First-principles data

Compound  Symmetry  System  Method  Remark  Mean electron mass [electron masses]  experiment
LiVS3  R3c, no. 161  -  PBEsol  -  1.22  -
Hf3TeSSe4  Cm  -  vdW-DF-cx  doubtful: the gap is so narrow that the bands may be inverted  0.43  -
HgZn3S3Se  P3m1, no. 156  ε_[1-100] = +3%, uniaxial  mBJ  -  0.25  -
Ba3ZrSn2O9  Cmmm, no. 65  -  PBE  -  0.29  -
Al3InN4  I4/mmm, no. 139  uniaxial strain ∥ [001]: +2.4%, transverse dimensions constant  LDA  -  0.33  -
Zn2InAl3O8  R-3m, no. 166  -  r²SCAN  -  0.33  -
SnHgBi4Te8  -  two-dimensional crystal  PBEsol  doubtful: the gap is so narrow that the bands may be inverted  0.10  -
SiO2  C2/c, no. 15  (001) biaxial strain, ε = -1.5%  PBEsol  -  0.82  SiO2 (amorphous): electron mass 0.5 m_e (film, tunnelling effective mass, thermally grown thin oxide, Fowler-Nordheim tunnelling)
berlinite AlPO4  -  +2% (0001) biaxial strain, out-of-plane dimension fixed  PBE  -  0.52  -
InAl2P3  P3m1, no. 156  -  PBE+D4  -  0.36  -
Na2Ca6BiSbO12  R-3, no. 148  -  PBE  -  0.58  -
Ge4STeSe2  Pm, no. 6  (001) biaxial strain, ε = -0.5%  PBE  doubtful  0.24  -
In2GaAlAs2P2  Pmm2, no. 25  shear strain of +3% between the [100] and [010] directions  PBE+D3(BJ)  -  0.09  -
ScTaCl8  P2, no. 3  shear strain of +4.5% between the [010] and [100] directions  GLLB-SC  -  3.25  -
Sr3HfTi2O9  P4/mmm, no. 123  ε_[001] = +2.4%, uniaxial  r²SCAN+rVV10  -  0.67  -
Sn2GeSiO8  P2/m, no. 10  (001) biaxial strain, ε = +3%  PBEsol  -  0.21  -